Within MS0, Ir₂CoAl₃ [No. 123] is found to have an average volume per atom of 12.7 A^3/atom.
In₄N₂PBi [No. 156] was studied in MS1, where its average volume per atom equals 22.4 A^3/atom.
Within DFT-PBEsol, Mg₂Zn₂Se₃Te [No. 8] is found to have an average volume per atom of 21.9 A^3/atom.
Within SCAN, RuRh₂Zn [No. 123] is found to have an average volume per atom of 13.4 A^3/atom.